Calculated properties

At the LDA level, tetragonal Hf0.5Zr0.5O2 (P42/nmc) (clamped to the polar phase's (101) plane at -3% biaxial strain, in its own lowest orientation, one quasi-random Hf16Zr16O64 cell) (remark: not checked against measurements) shows a shortest pseudocubic lattice parameter of 4.847 Å, a bpc (apc ≤ bpc ≤ cpc) of 5.050 Å and a pseudocubic long-axis length of 5.130 Å.